Relaxed structures from a DFT study of the gas-phase protolysis Ta(CH3O)2Cl3 + CH3OH → Ta(CH3O)3Cl2 + HCl

They can include metastable forms and fragments. Learned potentials proposed many of the starting structures.

A free molecule (2 C, 3 Cl, 6 H, 2 O and 1 Ta atoms, singlet), relaxed in ωB97X-D3(BJ):
14
pbc="F F F"
Ta 0.56 0.076 0.196
C -1.109 -0.985 2.703
H -2.064 -1.083 2.16
H -1.232 -0.274 3.536
H -0.814 -1.967 3.107
O -0.118 -0.52 1.83
C 0.586 0.914 -2.886
H -0.48 0.692 -3.064
H 1.205 0.297 -3.556
H 0.778 1.979 -3.092
O 0.909 0.628 -1.553
Cl 2.155 -1.574 0.119
Cl -1.621 -0.265 -0.584
Cl 1.245 2.081 1.084

A free molecule (3 C, 2 Cl, 9 H, 3 O and 1 Ta atoms, singlet), relaxed in ωB97X-D3(BJ):
18
pbc="F F F"
Ta -0.149 0.363 0.604
C -2.02 1.561 -1.642
H -3.103 1.401 -1.533
H -1.618 0.879 -2.409
H -1.837 2.605 -1.941
O -1.382 1.308 -0.413
C -0.786 -2.673 1.201
H -0.15 -3.183 1.941
H -0.495 -2.984 0.184
H -1.838 -2.938 1.384
O -0.625 -1.28 1.326
C 2.914 0.848 0.003
H 2.883 0.229 -0.909
H 3.219 1.874 -0.255
H 3.637 0.423 0.716
O 1.635 0.875 0.591
Cl 0.351 -0.854 -1.426
Cl -0.637 1.546 2.579

The reactants' complex (3 C, 3 Cl, 10 H, 3 O and 1 Ta atoms, singlet), relaxed in ωB97X-D3(BJ):
20
pbc="F F F"
Ta 0.415 -0.215 -0.047
C -0.146 2.693 1.004
H -1.148 2.626 1.458
H 0.508 3.298 1.651
H -0.225 3.17 0.012
O 0.4 1.41 0.855
C 3.289 -1.365 -0.461
H 4.03 -0.765 -1.012
H 3.758 -1.791 0.439
H 2.907 -2.174 -1.103
O 2.223 -0.529 -0.068
Cl -0.01 -2.13 -1.409
Cl -0.178 -1.445 1.865
Cl 0.19 1.08 -2.064
C -2.874 -0.911 0.01
H -2.821 -1.158 1.076
H -3.852 -0.471 -0.23
H -2.688 -1.813 -0.59
O -1.847 0.071 -0.242
H -1.931 0.421 -1.143
